Computed values

Si0.5Ge0.5(100) with each Si–Ge dimer capped by OH at Si and H at Ge, alternating sides along the row, etch step (*GeH)(*Si)2Si(OH) + HF(g) → (*GeH)(*Si)2SiF + H2O(g) (HF replacing OH), reactant geometry at Si: r(Si–O) = 1.66, r(Si–Si) = 2.35 and 2.36, r(Si–Ge) = 2.47 Å, scissile bond 1.66 Å, A_cell = 1.22 nm² / r²SCAN+rVV10 (remark: one random arrangement of the alloy) / Si-F distance at the transition state (a bond that the reaction forms) 2.08 Å / O-H distance at the transition state (a bond that the reaction forms) 1.05 Å / F-H distance at the transition state (a bond that the reaction breaks) 1.39 Å / Si-O distance at the transition state (a bond that the reaction breaks) 1.86 Å / lower bound on the transition state's imaginary frequency 387 cm-1